Computed values

r²SCAN run on La4In2O [I4/mmm], (100) surface, 7.3 Å film finished: E_vac − EF = 2.70 eV